Calculations on ZrNbP (space group Pnma) (r2SCAN structure, axes b < a < c) with r2SCAN + spin-orbit coupling + Boltzmann transport with a constant mean free path (remark: the same calculation in r2SCAN missed its lab check) yield a low-field ordinary Hall constant at 295 K for a field applied along the a direction (positive if hole-like) of -2.74 ×10⁻¹⁰ m³/C, a weak-field ordinary Hall coefficient at 295 K with the magnetic field along the b axis of -2.38 ×10⁻¹⁰ m³/C, an ordinary weak-field Hall coefficient at 295 K with the field along the c axis (negative for electron-like carriers) of -7.64 ×10⁻¹⁰ m³/C and an ordinary R_H at 295 K (low-field limit, directional average, negative if electron-like) of -4.26 ×10⁻¹⁰ m³/C.
With HSE06 + Boltzmann transport with a constant relaxation time, we obtain for InPd2 (space group Pnma) (crystal structure from r2SCAN, cell edges b, a, c in order of increasing length) (remark: the same calculation in r2SCAN missed its lab check on Hall coefficients for a constant mean free path; the mean Hall coefficient's sign depends on the scattering that is assumed; so anisotropic that a polycrystal's value can lie far from the mean) a low-field ordinary Hall constant at 295 K for a field applied along the a direction (positive if hole-like) of 0.860 ×10⁻¹⁰ m³/C, a weak-field ordinary Hall coefficient at 295 K with the magnetic field along the b axis of -1.39 ×10⁻¹⁰ m³/C, an ordinary weak-field Hall coefficient at 295 K with the field along the c axis (negative for electron-like carriers) of 1.33 ×10⁻¹⁰ m³/C and an ordinary R_H at 295 K (low-field limit, directional average, negative if electron-like) of 0.266 ×10⁻¹⁰ m³/C.
With LAK + Boltzmann transport with a constant mean free path, we obtain for In3Co (space group P42/mnm) (r2SCAN-optimized geometry) (remark: the same calculation in r2SCAN missed its lab check; the mean Hall coefficient's sign depends on the scattering that is assumed) a low-field ordinary Hall constant at 295 K for a field applied along the a direction (positive if hole-like) of 7.27 ×10⁻¹⁰ m³/C, an ordinary weak-field Hall coefficient at 295 K with the field along the c axis (negative for electron-like carriers) of -8.44 ×10⁻¹⁰ m³/C and an ordinary R_H at 295 K (low-field limit, directional average, negative if electron-like) of 2.03 ×10⁻¹⁰ m³/C.
Calculations on In11Sr3 (space group Immm) (crystal structure from r²SCAN, cell edges a, b, c in order of increasing length) with HSE06 + Boltzmann transport with a constant mean free path (remark: the same calculation in r2SCAN missed its lab check; a component's sign depends on the scattering that is assumed) yield a low-field ordinary Hall constant at 295 K for a field applied along the a direction (positive if hole-like) of 1.96 ×10⁻¹⁰ m³/C, a weak-field ordinary Hall coefficient at 295 K with the magnetic field along the b axis of 3.44 ×10⁻¹⁰ m³/C, an ordinary weak-field Hall coefficient at 295 K with the field along the c axis (negative for electron-like carriers) of -3.30 ×10⁻¹⁰ m³/C and an ordinary R_H at 295 K (low-field limit, directional average, negative if electron-like) of 0.696 ×10⁻¹⁰ m³/C.